DFT results

* CdO (cadmium oxide), (101) slab, about 10 Å thick, with zinc in place of the outermost cadmium: HISS theoretical band gap 2.85 eV
* Bi2In3SbTe9 in Cm, sheet, 2 layers: r2SCAN+D3(BJ) (remark: doubtful) valence band maximum below the vacuum level 5.31 eV